{"compound": "non-crystalline InGaZnO4", "system": "O atom (neighbours Ga at 1.88 Å (which has 4 O), Zn at 2.04 Å (4 O), In at 2.11 Å (5 O), Zn at 2.37 Å (4 O); 2.05 Å from the defect) at an O vacancy (charge +2; the missing O was bonded to 2 In and 2 Zn; nearest metals Zn at 2.1 Å, In at 2.3 Å, In at 2.4 Å, Zn at 2.6 Å and Ga at 3.2 Å)", "method": "HSE06 ΔSCF on r2SCAN geometries", "remark": "not checked against measurements; a learned potential made the glass; without the cell's charged background, about 0.2 eV higher per unit of positive charge", "O 1s core-level binding energy shift relative to the O average in the defect-free film [eV]": 0.55}